First-principles data

amorphous Al₂O₃ with a surface fluorine density of 7.2 nm⁻², surface Al atom (bonded to F and 3 O, and to 2 F of the adsorbate; 3.4 Å below the adsorbate-free surface's top heavy atom) beside intact adsorbed SiF4, adsorbed at an areal density of 0.90/nm²
functional: PBEsol ΔSCF on r²SCAN+rVV10 geometries
remark: its lab check passed, but had no case like this; one small patch, and a learned potential made the glass; the surface is metastable, as it has a lower form; at best metastable, as a reacted form is lower; a bond of the surface opens
ΔE_B(Al 2p3/2) relative to the substrate line: 0.55 eV

bare AlN(10-10) surface, surface Al atom (bonded to 3 N, and to C of the adsorbate; level with the adsorbate-free surface's top heavy atom) beside reacted AlMe3 (split into C2H6Al (on Al and N) and CH3 (on Al)), adsorbed at an areal density of 1.08/nm²
functional: HSE06 ΔSCF on r²SCAN+rVV10 geometries
remark: its lab check passed, but had no case like this; other products may be lower
ΔE_B(Al 2p3/2) relative to the substrate line: 0.81 eV

bare NiAl(110) surface, surface Al atom (bonded to 6 Ni and 2 Al, and to O of the adsorbate; 0.2 Å above the adsorbate-free surface's top heavy atom) beside intact adsorbed EtOH, adsorbed at an areal density of 1.08/nm²
functional: PBEsol ΔSCF on r²SCAN+rVV10 geometries
remark: its lab check passed, but had no case like this
ΔE_B(Al 2p3/2) relative to the substrate line: 0.43 eV

bare RuAl(110), surface Al atom (bonded to 6 Ru and 4 Al, and to Cl and Nb of the adsorbate; level with the adsorbate-free surface's top heavy atom) beside reacted NbCl5 (split into Cl3Nb (on Al and Ru) and 2 × Cl (on Al and Ru)), coverage 1.00 per nm²
functional: RPBE ΔSCF on r²SCAN+rVV10 geometries
remark: its lab check passed, but had no case like this; other products may be lower
ΔE_B(Al 2p3/2) relative to the substrate line: 0.80 eV